Computed values

With DFT-PBEsol, we obtain for TaNbO4 (P21/c) (+3% uniaxial strain along [100], other dimensions held) a density of states within about 0.4 eV of the Fermi energy of 0.450 states/eV per atom, an E_strained − E_unstrained of 11.28 meV per atom and a σ_uniaxial (tensile > 0) of 10.65 GPa.